{"compound": "Ba3VS5", "space_group": "Pnma", "system": "at 300 K", "method": "r²SCAN+rVV10", "third-order anharmonic force in classically sampled thermal configurations as a percent of the harmonic force": 19, "four-phonon percentage of the total scattering rate of heat-carrying phonons": 8, "wave-like tunneling share of κ_L in percent": 22}
{"compound": "HfCoAs", "space_group": "F-43m", "system": "at 300 K", "method": "r²SCAN", "third-order anharmonic force in classically sampled thermal configurations as a percent of the harmonic force": 11, "four-phonon percentage of the total scattering rate of heat-carrying phonons": 4, "wave-like tunneling share of κ_L in percent": 0.00}
{"compound": "Sr3MnAs3", "space_group": "Pnma", "system": "at 300 K", "method": "r²SCAN+rVV10", "third-order anharmonic force in classically sampled thermal configurations as a percent of the harmonic force": 20, "four-phonon percentage of the total scattering rate of heat-carrying phonons": 7, "wave-like tunneling share of κ_L in percent": 11}
{"compound": "CaY2S4", "space_group": "Fd-3m", "system": "at 300 K", "method": "r²SCAN+rVV10", "third-order anharmonic force in classically sampled thermal configurations as a percent of the harmonic force": 19, "four-phonon percentage of the total scattering rate of heat-carrying phonons": 7, "wave-like tunneling share of κ_L in percent": 6}
{"compound": "ordered Mg0.25Zn0.75O", "space_group": "Cm", "system": "calculated at 300 K", "method": "r²SCAN", "third-order anharmonic force in classically sampled thermal configurations as a percent of the harmonic force": 21, "four-phonon percentage of the total scattering rate of heat-carrying phonons": 8, "wave-like tunneling share of κ_L in percent": 1}
{"compound": "ScAl(BO3)2", "space_group": "R-3", "system": "calculated at 600 K", "method": "r²SCAN", "third-order anharmonic force in classically sampled thermal configurations as a percent of the harmonic force": 17, "four-phonon percentage of the total scattering rate of heat-carrying phonons": 7, "wave-like tunneling share of κ_L in percent": 7}
{"compound": "Ba2RuO2Se2", "space_group": "C2/m", "system": "at 300 K", "method": "r²SCAN", "third-order anharmonic force in classically sampled thermal configurations as a percent of the harmonic force": 21, "four-phonon percentage of the total scattering rate of heat-carrying phonons": 7, "wave-like tunneling share of κ_L in percent": 2}
{"compound": "NaSr3RuO6", "space_group": "R-3c", "system": "at 300 K", "method": "r²SCAN", "third-order anharmonic force in classically sampled thermal configurations as a percent of the harmonic force": 16, "four-phonon percentage of the total scattering rate of heat-carrying phonons": 5, "wave-like tunneling share of κ_L in percent": 7}
{"compound": "La3Cu3Bi4", "space_group": "I-43d", "system": "at 600 K", "method": "r²SCAN+rVV10", "third-order anharmonic force in classically sampled thermal configurations as a percent of the harmonic force": 23, "four-phonon percentage of the total scattering rate of heat-carrying phonons": 8, "wave-like tunneling share of κ_L in percent": 18}
{"compound": "ZnSnAsP", "space_group": "I212121", "system": "calculated at 300 K", "method": "r²SCAN", "third-order anharmonic force in classically sampled thermal configurations as a percent of the harmonic force": 17, "four-phonon percentage of the total scattering rate of heat-carrying phonons": 11, "wave-like tunneling share of κ_L in percent": 0.00}
{"compound": "CrVO3", "space_group": "R3c", "system": "calculated at 600 K", "method": "r²SCAN+U", "third-order anharmonic force in classically sampled thermal configurations as a percent of the harmonic force": 20, "four-phonon percentage of the total scattering rate of heat-carrying phonons": 5, "wave-like tunneling share of κ_L in percent": 4}
{"compound": "Ba3Zn2P4", "space_group": "C2/m", "system": "at 600 K", "method": "r²SCAN+rVV10", "third-order anharmonic force in classically sampled thermal configurations as a percent of the harmonic force": 29, "four-phonon percentage of the total scattering rate of heat-carrying phonons": 11, "wave-like tunneling share of κ_L in percent": 12}
{"compound": "perovskite LaErO3", "system": "calculated at 300 K", "method": "r²SCAN", "third-order anharmonic force in classically sampled thermal configurations as a percent of the harmonic force": 15, "four-phonon percentage of the total scattering rate of heat-carrying phonons": 23, "wave-like tunneling share of κ_L in percent": 22}
{"compound": "Ir2Si", "space_group": "Pnma", "system": "calculated at 300 K", "method": "r²SCAN", "third-order anharmonic force in classically sampled thermal configurations as a percent of the harmonic force": 17, "four-phonon percentage of the total scattering rate of heat-carrying phonons": 6, "wave-like tunneling share of κ_L in percent": 3}
{"compound": "CrSi2", "space_group": "Fddd", "system": "calculated at 300 K", "method": "r²SCAN", "third-order anharmonic force in classically sampled thermal configurations as a percent of the harmonic force": 11, "four-phonon percentage of the total scattering rate of heat-carrying phonons": 5, "wave-like tunneling share of κ_L in percent": 1}
{"compound": "Ba3B6O11(OH)2", "space_group": "Pc", "system": "calculated at 300 K", "method": "r²SCAN", "third-order anharmonic force in classically sampled thermal configurations as a percent of the harmonic force": 12, "four-phonon percentage of the total scattering rate of heat-carrying phonons": 21, "wave-like tunneling share of κ_L in percent": 28}
{"compound": "ScOI", "space_group": "C2/m", "system": "at 300 K", "method": "r²SCAN+rVV10", "third-order anharmonic force in classically sampled thermal configurations as a percent of the harmonic force": 15, "four-phonon percentage of the total scattering rate of heat-carrying phonons": 13, "wave-like tunneling share of κ_L in percent": 5}
{"compound": "Ca2MnRhO6", "space_group": "P21/m", "system": "calculated at 300 K", "method": "r²SCAN+U", "third-order anharmonic force in classically sampled thermal configurations as a percent of the harmonic force": 16, "four-phonon percentage of the total scattering rate of heat-carrying phonons": 8, "wave-like tunneling share of κ_L in percent": 8}
{"compound": "PbMgF6", "space_group": "R-3", "system": "calculated at 600 K", "method": "r²SCAN", "third-order anharmonic force in classically sampled thermal configurations as a percent of the harmonic force": 29, "four-phonon percentage of the total scattering rate of heat-carrying phonons": 19, "wave-like tunneling share of κ_L in percent": 17}
{"compound": "Ca3YRhO6", "space_group": "R-3c", "system": "calculated at 300 K", "method": "r²SCAN", "third-order anharmonic force in classically sampled thermal configurations as a percent of the harmonic force": 14, "four-phonon percentage of the total scattering rate of heat-carrying phonons": 12, "wave-like tunneling share of κ_L in percent": 17}
{"compound": "ZnSnSbAs", "space_group": "I212121", "system": "at 300 K", "method": "r²SCAN+rVV10", "third-order anharmonic force in classically sampled thermal configurations as a percent of the harmonic force": 18, "four-phonon percentage of the total scattering rate of heat-carrying phonons": 12, "wave-like tunneling share of κ_L in percent": 1}
{"compound": "In2SnSiP4", "space_group": "Fmm2", "system": "at 600 K", "method": "r²SCAN", "third-order anharmonic force in classically sampled thermal configurations as a percent of the harmonic force": 26, "four-phonon percentage of the total scattering rate of heat-carrying phonons": 16, "wave-like tunneling share of κ_L in percent": 3}
{"compound": "Ca2(CN2)F2", "space_group": "P-3m1", "system": "at 600 K", "method": "r²SCAN", "third-order anharmonic force in classically sampled thermal configurations as a percent of the harmonic force": 24, "four-phonon percentage of the total scattering rate of heat-carrying phonons": 34, "wave-like tunneling share of κ_L in percent": 16}
{"compound": "Sr2Mn2OSe2F2", "space_group": "I4/mmm", "system": "calculated at 300 K", "method": "r²SCAN", "third-order anharmonic force in classically sampled thermal configurations as a percent of the harmonic force": 20, "four-phonon percentage of the total scattering rate of heat-carrying phonons": 23, "wave-like tunneling share of κ_L in percent": 15}